compound & space group & case & functional & formation energy [eV] \\
\hline
GeSiO₄ & Cmmm, #65 & Si(Ge)×, 24-atom cell, from the pure elements & MACE-MPA-0 (machine-learned potential) & -2.91 \\